Task: estimate the mBJ result for LiCrS₂ (#12).
Answer: total magnetic moment per atom 0.00 μB per atom

Q: What does LDA give for Ba₂MgSeO₆ (#225) ((001)-plane biaxial strain: -2.4%)?
A: The calculated electronic band gap is 1.04 eV.

Task: estimate the PET-OMat-S (machine-learned potential) result for RhAgPtNiAl4 (Pmmm).
Answer: G_Hill 44.93 GPa, polycrystalline Young's modulus (Hill) 122.7 GPa, VRH Poisson's ratio 0.365, speed of sound (longitudinal, polycrystalline) 5.016 km/s, S-wave velocity of the polycrystalline material 2.313 km/s and Debye temperature from elastic constants 320.8 K

Task: estimate the r²SCAN+rVV10 result for HRhS₂ (#31) ((010)-plane biaxial strain: +1.6%).
Answer: strain energy per atom 4.409 meV per atom and mean biaxial stress (tension positive) 2.832 GPa

Task: estimate the GGA-PBEsol result for Ti₅Se₄ (#87).
Answer: single-crystal elastic constant C33 171.2 GPa, single-crystal elastic constant C44 68.77 GPa, VRH Poisson's ratio 0.265, speed of sound (longitudinal, polycrystalline) 5.288 km/s, S-wave velocity of the polycrystalline material 2.989 km/s and Debye temperature from elastic constants 381.1 K

Q: What does rev-vdW-DF2 give for MoP2 (Cmc21) (at 6 GPa)?
A: The mean density of states in a window of roughly ±0.2 eV centred on EF is 0.166 states/eV per atom.

Task: estimate the HSE06 result for La₃Pt₂CuIn₃ (#189).
Answer: calculated electronic band gap 0.00 eV

Task: estimate the GGA-PBEsol result for In₇P₅As₂ (#119).
Answer: atomic volume 26.2 Å³/atom